Computed values

compound; space group; case; functional; remark; loss of lattice thermal conductivity (LTC) at room temperature [%]; extra thermal resistivity at room temperature [m K/kW]
diamond cubic Si; Fd-3m; Co on Si's site, neutral, 1 unpaired electron, 1e20 defects/cm³; r²SCAN + T-matrix and Boltzmann transport; "this method missed its lab check; leaves out scattering by the defect's spin or reorientation; rough, as its electronic state depends on the k-points"; 74; 17